formula & system & functional & remark & WF [eV] \\
\hline
NbS2 & sheet & r2SCAN & - & 6.23 \\
S5 Se1 Ta1 W2 & isolated sheet & PBEsol & doubtful & 5.59 \\
tin ditelluride (SnTe$_{2}$) & isolated sheet & r²SCAN+SOC & - & 5.28 \\
vanadium(IV) sulfide (VS$_{2}$) & isolated sheet, constrained to the NbS$_{2}$ lattice & PBEsol & - & 6.04 \\
Hf1 Sn2 Te8 Zr1 & isolated sheet, in-plane ε$_{xx}$ = ε$_{yy}$ = +1.5% & LDA & - & 5.42 \\
NbSeS & sheet & r²SCAN+SOC & doubtful & 5.79 \\
Hf1 Te4 W1 & isolated sheet & PBE & - & 5.02 \\
NbMoS4 & sheet, +2% biaxial strain in its plane & LDA & - & 6.28 \\
Mo1 Se4 Ta1 & isolated sheet, uniaxially strained in-plane by +1%, normal to a shortest lattice vector & SCAN & - & 5.63 \\
copper(II) oxide (CuO) & isolated sheet & PW91 & doubtful: a missing or small moment may come from starting with too little spin, or none & 4.34 \\
tantalum(IV) sulfide (TaS$_{2}$) & isolated sheet & PBE & - & 5.91 \\
S4 Sn1 Ta1 & isolated sheet & PBEsol & - & 5.51 \\
Hf1 Se1 Te1 & isolated sheet & PBEsol & - & 4.89 \\
FeCl3 & sheet & LDA & not the ground state & 6.61 \\
Nb1 Se6 Y1 & isolated sheet & r2SCAN & doubtful & 5.75 \\
nickel monoxide (NiO) & isolated sheet, constrained to the SnO lattice & WC & doubtful: the cell isn't fully relaxed & 5.20 \\
BiNbSe4 & sheet, -1.5% uniaxial strain in its plane, at right angles to a shortest lattice vector & PBEsol & - & 5.54 \\
SnNiBr4 & sheet & PBEsol & doubtful & 5.59 \\
Ge1 Sb4 Sn1 Te8 & isolated sheet, uniaxially strained in-plane by +1.6%, normal to a shortest lattice vector & PBEsol+D3(BJ)+SOC & doubtful & 5.08 \\
copper(II) telluride (CuTe) & isolated sheet, in-plane ε$_{xx}$ = ε$_{yy}$ = +0.5% & PBEsol & - & 4.45 \\
Nb2 Pd1 S6 & isolated sheet & PBEsol & - & 5.70 \\
In2 Sn1 Te4 & isolated sheet & r2SCAN & - & 5.10 \\
vanadium(III) oxide bromide (VOBr) & isolated sheet, uniaxial strain ε$_{xx}$ = +1%, x ∥ shortest lattice vector & PBEsol & - & 4.94 \\
O6 Re1 W1 & isolated sheet, in-plane ε$_{xx}$ = ε$_{yy}$ = +1.2% & PBE & doubtful & 5.73 \\
cobalt dibromide (CoBr$_{2}$) & isolated sheet & PBEsol & - & 5.71 \\
Re2S3Se & freestanding sheet & r2SCAN & doubtful & 4.41 \\
S5 Se1 Ti3 & isolated sheet & PBEsol & - & 5.66 \\
C1 Ge1 Pb1 Te1 & isolated sheet & rSCAN & doubtful & 3.29 \\
Cl6 Cr1 V1 & isolated sheet & PBEsol & - & 5.80 \\
Se4 V1 W1 & isolated sheet, in-plane ε$_{xx}$ = ε$_{yy}$ = +2% & LDA & - & 5.65 \\
Hf2 S1 Se2 Te1 & isolated sheet, constrained to the Pt$_{2}$SSe$_{2}$Te lattice & PBE+D3(BJ) & doubtful & 4.84 \\
Hf2 Se6 V1 & isolated sheet, in-plane ε$_{xx}$ = ε$_{yy}$ = +0.5% & WC & - & 5.56 \\